Computed values

DFT-HSE06 gives indium incorporated on the strontium sublattice in double perovskite Sr2AlTaO6 (25% In-doped) a calculated energy gap between occupied and unoccupied states of 0.000 eV.